DFT results

Formula	System	Functional	Remark	Log10 of the equilibrium fractional coverage by the intact molecule, ignoring reactions (250 °C)
hydroxylated m-HfO2(-111) (2.3 terminal OH/nm², 2.3 bridging OH/nm²)	bis(ethylcyclopentadienyl)ruthenium adsorbed on a full inhibitor layer of (dimethylamino)trimethylsilane (bound by SiMe3(NMe2) + H* → SiC3H9* + C2H7N; 3.1 per nm²), A = 1.31 nm², P = 10 Pa	transition-state theory on ωB97M-V//r2SCAN+rVV10	not checked against measurements; crowded by its periodic images; with estimated vibrations	-7.8
bare TiN(100) slab	Mo(CO)6 adsorbed on a full inhibitor layer of benzenethiol (bound by PhSH → C6H5S* + ½ H2; 2.8 per nm²), A = 1.78 nm², P = 10 Pa	transition-state theory on rev-vdW-DF2//r2SCAN+rVV10	not checked against measurements; its electronic state is in doubt; with estimated vibrations	-9.3